First-principles data

According to r2SCAN, Sc12Co6In (No. 204) has a principal component of the electric field gradient at the scandium site of 1.83 ×10²¹ V/m², a η of the EFG at Sc of 0.89, an unsigned quadrupole coupling constant (QCC) of Sc of 9.72 MHz, a highest NQR transition frequency for Sc of 1.91 MHz, a principal component of the electric field gradient at the cobalt site of 5.54 ×10²¹ V/m² and a η of the EFG at Co of 0.75.
According to r2SCAN+rVV10, RuTe8Cl2 (No. 15) has a principal component of the electric field gradient at the ruthenium site of -3.52 ×10²¹ V/m², a η of the EFG at Ru of 0.31, an unsigned quadrupole coupling constant (QCC) of Ru of 39.2 MHz and a highest NQR transition frequency for Ru of 11.5 MHz.
According to r2SCAN, TaCrB2 (Amm2) has a principal component of the electric field gradient at the tantalum site of 3.96 ×10²¹ V/m², a η of the EFG at Ta of 0.07, an unsigned quadrupole coupling constant (QCC) of Ta of 304 MHz, a highest NQR transition frequency for Ta of 65.0 MHz, a principal component of the electric field gradient at the chromium site of -2.35 ×10²¹ V/m² and a η of the EFG at Cr of 0.49.
At the r2SCAN level, Mn2Ti3S8 (C2/m) shows a principal component of the electric field gradient at the manganese site of 2.93 ×10²¹ V/m², a η of the EFG at Mn of 0.29, an unsigned quadrupole coupling constant (QCC) of Mn of 23.4 MHz and a highest NQR transition frequency for Mn of 6.90 MHz.